{"compound": "β-Si3N4(0001) surface with 6.0 NH2 groups and 6.0 NH groups per nm²", "system": "etch step (*N)2SiF2 + HCOOH(g) → (*N)SiF2(OCHO) + *NH (HCOOH breaking the Si-N back bond; once the site has reacted with 1 HF; the site also has a dative bond to *NH2), 1.50 nm² supercell", "method": "rev-vdW-DF2//r2SCAN+rVV10", "remark": "not checked against measurements", "adsorption energy before reaction (negative if bound) [eV]": -0.80}
{"compound": "Ca2ZrO4 member of the Ruddlesden-Popper homologous series", "system": "(001) film at -2% biaxial strain, space group Pbca, the ideal Ruddlesden-Popper cell's axes a ≤ b, single domain at 0 K and fixed strain", "method": "r2SCAN+rVV10 with PBEsol's Born charges and ε∞", "remark": "not checked against measurements", "mean static permittivity": 20.3, "static permittivity normal to the film": 15.9, "static permittivity along a": 22.5, "static permittivity along b": 22.5, "static permittivity along c": 15.9}
{"compound": "AlRu", "space_group": "No. 221", "system": "migration of the H interstitial, highest saddle point along the three-dimensional migration path, H adjacent to 3 Ru and 2 Al", "method": "r2SCAN", "vibrational energy ħω of H in the fixed host (lower of two modes across the path) [meV]": 168, "vibrational energy ħω of H in the fixed host (higher of two modes across the path) [meV]": 203}
{"compound": "InP", "space_group": "No. 216", "system": "germanium on the phosphorus sublattice at the P-core 30° Shockley partial dislocation, Burgers vector 1/6⟨112⟩, line along ⟨110⟩, glide plane (111), core structure: glide set, with its core atoms paired along the line, one defect per 16.7 Å of line", "method": "dielectric-dependent r2SCAN hybrid on r2SCAN geometries", "remark": "the same calculation in r2SCAN missed its lab check in Si; includes the potential of a charged line, which depends on the cell", "binding energy to the dislocation (positive if they attract, charge -1) [eV]": 0.65}
{"compound": "SiO2(101) surface (α-cristobalite) bearing 4.9 OH/nm² as single silanols", "system": "reaction W(CO)6 → W(CO)5* + CO (neutral ligand's displacement), surface cell area 1.63 nm²", "method": "transition-state theory on r2SCAN+rVV10", "remark": "not checked against measurements", "log10 of the rate constant of crossing the barrier in s⁻¹ (from the adsorbed state, 300 °C)": -0.4, "log10 of the rate constant of crossing the barrier in s⁻¹ (from the adsorbed state, 400 °C)": 1.6}
{"compound": "tetragonal (P42/nmc) ZrO2 with uncompensated O vacancies on 1.56% of the O sites", "system": "lattice-matched to the (001) plane of the polar phase at 0% biaxial strain, in its own lowest-energy orientation, Zr32O63 supercell", "method": "r2SCAN", "remark": "not checked against measurements", "computed band gap (counting any defect levels) [eV]": 1.63}
{"compound": "freestanding Hf0.5Zr0.5O2 membrane with (101) faces and 5 cation layers, derived from the tetragonal P42/nmc polymorph", "system": "orientation given for a 3.6 Å × 3.6 Å × 5.2 Å cell, alternating hafnium and zirconium planes, biaxial strain ε = -1.5%, bare surfaces", "method": "one-shot HSE06 on r2SCAN+rVV10 orbitals and geometries", "remark": "this method missed its lab check; the k-mesh can miss a band edge", "ionisation energy (from the bulk band edge, polarization's positive face) [eV]": 8.38, "ionisation energy (from the bulk band edge, polarization's negative face) [eV]": 8.45}
{"compound": "interstitial oxygen in amorphous gallium zinc oxide (Ga:Zn = 1:5)", "system": "where at net charge 0 the defect is a peroxide dumbbell, its two O ends bound to Zn at 1.99/2.02 Å and 2.05/2.12 Å respectively", "method": "r2SCAN", "remark": "a learned potential made the glass; not checked against measurements, and a related check on crystals missed; one site in one model", "transition level above valence band (0/-2) [eV]": 0.31}
{"compound": "hexagonal Al0.67Sc0.33N (layered, basal planes fixed flat) with site occupancies of 2.08% Be (cation) and 2.08% O (anion)", "system": "0 GPa, Al31Sc16BeN47O quasirandom supercell, single configuration", "method": "r2SCAN+rVV10", "remark": "the same calculation in HSE06 missed its lab check", "computed band gap (counting any defect levels) [eV]": 1.91}
{"compound": "amorphous Al2O3 bearing 7.2 fluorine atoms per square nanometer", "system": "reaction aniline → NHPh* + H* (by N-H scission), 1.11 nm² surface unit cell", "method": "optB88-vdW//r2SCAN+rVV10", "remark": "r2SCAN+rVV10 missed its lab check on barriers; one patch of a glass that a learned potential made; the slab has a lower form", "transition-state energy (relative to the separated reactants) [eV]": -0.26}
{"compound": "reaction Al(dmap)(CH3)* → Al(CH3)* + dmap* on Cu(111)", "system": "dmap: 1-dimethylamino-2-propoxide", "method": "harmonic transition-state theory on rev-vdW-DF2", "remark": "this method missed its lab check on barriers; the saddle has no imaginary mode on a rigid slab; DFT didn't follow the whole path", "log10 of the forward rate constant in s⁻¹ (200 °C)": -3.4, "log10 of the forward rate constant in s⁻¹ (300 °C)": -0.6, "log10 of the forward rate constant in s⁻¹ (400 °C)": 1.3, "log10 of the backward rate constant in s⁻¹ (300 °C, per site at unit coverages)": 7.4}
{"compound": "pristine C54-TiSi2(001)", "system": "tricarbonyl(trimethylenemethane)ruthenium adsorbed on a full inhibitor layer of acetic acid (bound by AcOH → C2H3O2* + H*; 3.2 per nm²), 1.57 nm² surface unit cell", "method": "rev-vdW-DF2//r2SCAN+rVV10", "remark": "not checked against measurements; the slab has a lower form", "molecular adsorption energy (negative if bound) [eV]": -0.62}
{"compound": "Ir(acac)(CO)2 adsorbed on Ir(111) precovered with 11.2 Al per nm²", "system": "1.61 nm² cell, acac: acetylacetonate", "method": "optB88-vdW//rev-vdW-DF2", "remark": "the same calculation in rev-vdW-DF2 missed its lab check on clean surfaces; the surface itself rearranges; a bond is so stretched that an adsorbate may be little more than its pieces; the layer rearranges into a higher form than its reference, and a lower one may exist; it may split as it lands; the search may have missed a lower arrangement of the layer", "adsorption energy (negative if bound) [eV]": -4.11}
{"compound": "Cl-terminated Si(100)-(2×1) (one Cl per dimer atom)", "system": "etch step (*Si)2(*SiCl)SiCl + HCl(g) → (*Si)(*SiCl)SiCl2 + *SiH (HCl breaking the Si-Si back bond; biaxially strained by -2%), 1.14 nm² supercell", "method": "r2SCAN+rVV10", "remark": "this method missed its lab check on barriers; a higher saddle may lie on the way; a lower path may exist", "activation barrier (from the adsorbed state) [eV]": 1.85, "transition-state energy (relative to the separated reactants) [eV]": 1.68, "reverse barrier [eV]": 1.41, "overall barrier (largest rise from any state to a later one) [eV]": 1.85}
{"compound": "the gas-phase protolysis NbI5 + HCOOH → Nb(HCOO)I4 + HI", "method": "PBE0-D3(BJ)//ωB97X-D3(BJ)", "remark": "the same calculation in ωB97M-V missed its lab check on transition metals' reaction enthalpies", "reaction enthalpy at 298 K [kJ/mol]": 4.0}
{"compound": "+2 charge state of the peroxide created when holes self-trap in amorphous 10:1:1 In-Ga-Zn oxide", "system": "Fermi level at the conduction band minimum, against the perfect film", "method": "HSE06", "remark": "a learned potential made the glass; not checked against measurements, and a related check on crystals missed", "standard deviation over sites at the top of the valence band of the formation energy (charge +2) [eV]": 0.26}